First-principles data

O adatom layer on the (110) face of tungsten, 1.14 nm² of surface per periodic cell | optB88-vdW//rev-vdW-DF2 | average formation energy per adsorbate at a coverage of 0.9 nm⁻², relative to gas-phase O2 -4.31 eV | average formation energy per adsorbate at a coverage of 2.6 nm⁻², relative to gas-phase O2 -4.37 eV | average formation energy per adsorbate at a coverage of 5.3 nm⁻², relative to gas-phase O2 -4.37 eV | average formation energy per adsorbate at a coverage of 7.9 nm⁻², relative to gas-phase O2 -4.32 eV | average formation energy per adsorbate at a coverage of 10.5 nm⁻², relative to gas-phase O2 -4.25 eV | average formation energy per adsorbate at a coverage of 14.1 nm⁻², relative to gas-phase O2 -4.09 eV
adlayer of EtCp on Al-terminated RuAl(100), 1.07 nm² of surface per periodic cell | rev-vdW-DF2 (remark: not checked against measurements) | average formation energy per adsorbed species at 0.9 per square nanometre, relative to CH4 and H2 in the gas phase 5.77 eV | average formation energy per adsorbed species at 1.9 per square nanometre, relative to CH4 and H2 in the gas phase 5.72 eV | average formation energy per adsorbed species at 2.8 per square nanometre, relative to CH4 and H2 in the gas phase 5.75 eV | average formation energy per adsorbed species at 3.7 per square nanometre, relative to CH4 and H2 in the gas phase 6.13 eV